First-principles data

PET-OMat-S (machine-learned potential) predicts that Be6NiZn (space group R-3m, rhombohedral) has a lowest optical phonon frequency at Γ (imaginary shown as negative) of 103.9 1/cm.
r2SCAN gives a Sb_P center in Y4PSe2S (space group P2/m, monoclinic) (1 in 4) a density of states N(E) averaged over approximately EF ± 0.4 eV of 0.377 states/eV per atom.
r2SCAN gives Ca2Pt3InGa4 (space group P-4m2, tetragonal) a density of states N(E) averaged over approximately EF ± 0.4 eV of 0.426 states/eV per atom.
rev-vdW-DF2 predicts that an ultrathin sheet of ordered InTe0.5Se0.5 (space group P63mc, hexagonal) (1 layer) has a directional harmonic mean hole mass ⟨1/mh*⟩⁻¹ of 0.223 m0.
SOGGA gives a (10-10)-oriented film of Rb2LiCrI6 (about 14 Å thick (on the ordered crystal's own axes), with Cl for the outermost I) a maximum spin magnetic moment on a single atom of 2.957 Bohr magnetons.
MS1 gives TiNiAl2 (space group P4/mmm, tetragonal) a theoretical VBM–CBM gap of 0.00 eV.
optPBE-vdW predicts that a Pd_Pt center (10-fold site) in MoPt2Si3 (space group Pmc21, orthorhombic) (1 in 8) has a density of states N(E) averaged over approximately EF ± 0.4 eV of 0.227 states/eV per atom.
r2SCAN predicts that Sc3Hf5N8 (space group R-3m, rhombohedral) has a cell length a of 6.380 angstrom and a lattice constant c of 15.64 angstrom.